Simulation summary

| compound | system | functional | remark | result |
|---|---|---|---|---|
| 0.25 ML O(hcp)/Ru(0001)-(2×2) | surface Ru atom (bonded to H and 9 Ru; 1.2 Å below the adsorbate-free surface's top heavy atom) beside intact adsorbed trimethyl(pyrrolidino)silane, surface coverage 0.99 nm⁻² | PBEsol ΔSCF on r2SCAN+rVV10 geometries | its lab check passed, but had no case like this | Ru 3d5/2 core-level binding energy relative to EF (calibrated against one experimental peak) 279.60 eV; Ru 3d5/2 core-level shift with respect to the substrate line -0.39 eV |
| wurtzite GaN | silver in an interstitial position | r²SCAN | - | Q_Bader(Ag), q = +1 0.35 e |
| low-density a-InGaZnO4 (ρ = 5.24 g/cm³) | O atom (bonded to 2 In and 1 Ga at 1.85 to 2.20 Å), quenched structure 2, no defects | HSE06 on r2SCAN geometries | such values missed their lab check; a learned potential made the glass | electric quadrupole coupling constant C_Q of the O-17 nucleus 5.22 MHz |
| Al(CH3)3Br* + TiBr3* ⟶ Al(CH3)2Br* + Ti(CH3)Br3* step at the Al-terminated γ-TiAl (110) slab | - | RPBE//rev-vdW-DF2 | may include the slab's own magnetism; the barrier may be too low, as DFT didn't follow the whole path; only an estimate, as no saddle converged | activation energy relative to the separately adsorbed reactants 0.44 eV |
| threefold-coordinated Ga atom with one dangling bond and three N neighbours, near the interface between Al2SiO5 and GaN(0001) | 0.8 Å deep in GaN, interface 1, Ga-face (0001) GaN/Al2SiO5 | HSE06 | one site in one model; this method failed its lab check on Si and SiC | U_eff (q = 0) 0.61 eV |
| loss of one H atom from adsorbed CH3C(CH2)CH3 to the surface, forming CH3C(CH2)CH2* and H*, on Al-terminated CuAl2(001) (θ phase) | - | r2SCAN+rVV10//rev-vdW-DF2 | not checked against measurements | reaction energy with each species adsorbed separately 0.28 eV |
| amorphous SiO2 with 4.1 OH per nm² | reaction MoF6 → MoF5* + F* at a full inhibitor layer of butylphosphonic acid (bound by BuPO3H2 + OH* → PC4H10O3* + H2O; 3.4 per nm²), 1.45 nm² cell | optB88-vdW//r2SCAN+rVV10 | not checked against measurements; one patch of a glass that a learned potential made; the slab has a lower form | reaction energy to the adsorbed products, relative to the separated reactants 0.18 eV |
| chd adsorbed on Si/Ti-terminated C54-TiSi2(131) (axes a < b < c) | chd: 1,3-cyclohexadiene | RPBE//rev-vdW-DF2 | the same calculation in rev-vdW-DF2 missed its lab check | E_ads (negative if bound) -0.43 eV; formation energy relative to CH4(g) and H2(g) 6.83 eV |
| clean AlN(0001) surface with aluminum adatoms in a (2×2) arrangement | reaction GeH4(g) → GeH3* + H* (dissociative adsorption; GeH3 goes to the Al rest atom and H to the Al adatom) at an adatom and the nearest rest atom (bare Al and bare Al), 1.00 nm² supercell | rev-vdW-DF2//r2SCAN+rVV10 | r2SCAN+rVV10 missed its lab check on barriers; one fragment hasn't reached its own site | activation energy with respect to the adsorbed reactant 0.21 eV; ETS − E(separated reactants) -0.25 eV; overall reaction barrier, maximum energy rise from any state to a subsequent state 0.21 eV |
| Tl + Tl system (two neutral atoms in free space) | head-on impact, CM-frame energies, lowest electronic state obtained | scalar-relativistic r2SCAN | not checked against measurements; lacks spin-orbit coupling, which matters here | internuclear separation at closest approach for E = 1 eV 2.222 Å; internuclear separation at closest approach for E = 3 eV 2.082 Å; internuclear separation at closest approach for E = 10 eV 1.858 Å; internuclear separation at closest approach for E = 30 eV 1.615 Å; internuclear separation at closest approach for E = 100 eV 1.336 Å |
| Mo(110)-(2×1) with 0.5 ML of O in threefold hollow sites | surface Mo atom (bonded to O and 10 Mo, and to S of the adsorbate; 1.1 Å below the adsorbate-free surface's top heavy atom) beside reacted EtSH (split into C2H5S (on Mo) and H (on Mo)), surface coverage 0.89 nm⁻² | r2SCAN ΔSCF on r2SCAN+rVV10 geometries | its lab check passed, but had no case like this; other products may be lower | Mo 3d5/2 core-level binding energy relative to EF (calibrated against one experimental peak) 228.11 eV; Mo 3d5/2 core-level shift with respect to the substrate line 0.21 eV; ΔBE_initial(Mo 3d5/2) vs. substrate peak 0.31 eV; ΔBE_final(Mo 3d5/2) vs. substrate peak -0.10 eV |
| Mo(NMe2)4 adsorbed on hydroxylated α-Al2O3(0001), with 15.3 bridging OH per nm² | coverage 0.73 per nm², intact | r2SCAN+rVV10 | - | minimum H-bond length, surface O-H···N (H···acceptor distance) 2.29 Å; largest-magnitude change in Mo-N bond length on adsorption (signed) 0.022 Å |